Computed values

r²SCAN+SOC run on TiRu6Si5 (C2/m, no. 12), neutral silicon vacancy (V_Si) (site 3 of 3), 36-atom cell, from the pure elements (remark: doubtful: it includes the strain energy of another functional's geometry) finished: defect formation enthalpy ΔH_f = 0.76 eV
DFT-PBEsol run on (11-20)-oriented CaScBi2 surface (R-3m, no. 166), 12.7 Å film finished: electronic density of states near the Fermi level (within about 0.2 eV) = 0.448 states/eV per atom
DFT (r2SCAN) run on (11-20)-oriented Co2AgCu surface (R-3m, no. 166), 6.5 Å film finished: work function φ = 4.25 eV
DFT-PBEsol run on ordered Ta0.25Nb0.75P (P1, no. 1), neutral phosphorus vacancy (V_P) (site 4 of 5), 32-atom cell, from the pure elements finished: defect formation enthalpy ΔH_f = 4.52 eV
hybrid DFT (HSE06) run on (001)-oriented monoclinic NaSbS2 surface (C2/c, no. 15), 14.2 Å film finished: mean nearest-neighbour distance = 2.543 angstrom, height difference between the highest and lowest nuclei in the film = 11.45 angstrom, minimum atomic pair distance r_min = 2.354 angstrom
EV93 run on VW3N4 (Pmm2, no. 25), neutral carbon interstitial (C_i), 32-atom cell finished: electronic density of states near the Fermi level (within about 0.4 eV) = 0.444 states/eV per atom
DFT-PBEsol run on TiIrSi (P31m), W substituting for Ti, 1 in 9 finished: substitution energy = 1.92 eV
r²SCAN+rVV10 run on Nb2W2SeTe7 (P3m1), Bi substituting for Te (site 6 of 7), 1 in 21 finished: substitution energy = 1.50 eV
DFT-PBEsol run on WPd3 (Pmmn, no. 59) finished: elastic Debye temperature θ_D = 355.8 K
HSE06+D3(BJ) run on beta-InSe, gold at the indium position (Au_In), 1 in 16 (remark: doubtful) finished: substitution energy = 2.46 eV
DFT-PBEsol run on Sr2ZnPAs (Cmc21), (110) surface, 12.2 Å film finished: surface energy = 0.95 J/m²
hybrid DFT (HSE06) run on La2NbO5 (I4/m, no. 87), tantalum at the niobium position (Ta_Nb), 1 in 4 finished: a = 8.968 angstrom, unit-cell edge length c = 6.179 angstrom, average bond length at the dopant site (4 nearest neighbors) = 1.924 angstrom, ΔV_atom/V_atom = 0.105 %